Calculated properties

* Nb self-diffusion along the Σ3 (112)[1-10] symmetric tilt grain boundary in bcc Nb: RPBE (remark: the same calculation in r2SCAN missed its lab check) V_Nb migration barrier along [1-10] 0.59 eV, V_Nb migration barrier along [11-1] 0.36 eV, Nb self-interstitial migration energy along [11-1] 0.00 eV